{"formula": "low-density a-InGaZnO4 (ρ = 4.75 g/cm³)", "case": "O atom (neighbours Ga at 1.85 Å (which has 4 O), In at 2.20 Å (4 O), In at 2.22 Å (5 O), In at 2.32 Å (4 O); 2.76 Å from the defect) at an O vacancy with one H 3.1 Å away (charge 0; as H on metal; the missing O was bonded to 1 In, 1 Ga and 1 Zn; the metals nearest to the vacant site are In at 1.7 Å, Zn at 2.2 Å, Zn at 3.2 Å, In at 3.4 Å and Ga at 3.4 Å)", "xc": "LAK on r2SCAN geometries", "remark": "a learned potential made the glass; this form is never the stable one in HSE06", "Ns↑ − Ns↓ in the atom's PAW sphere [electrons]": 0.006, "α minus β p-electron population in the atom's PAW sphere [electrons]": 0.045}
{"formula": "amorphous oxide of Ga and Zn in the atomic ratio 1:1", "case": "Zn atom (neighbours O at 1.93, 2.02 and 2.02 Å; nearest metal Zn at 2.65 Å; 1.85 Å from the defect) at an O vacancy holding one H (charge 0; as H on metal; the missing O was bonded to 1 Ga and 3 Zn; nearest metals Zn at 1.8 Å, Ga at 1.9 Å, Zn at 1.9 Å, Zn at 2.0 Å and Zn at 3.7 Å)", "xc": "LAK on r2SCAN geometries", "remark": "a learned potential made the glass; it may ionize in a larger cell; this form is never the stable one in HSE06", "Ns↑ − Ns↓ in the atom's PAW sphere [electrons]": 0.083, "α minus β p-electron population in the atom's PAW sphere [electrons]": 0.067, "d-projected spin population within the atomic PAW sphere [electrons]": 0.001}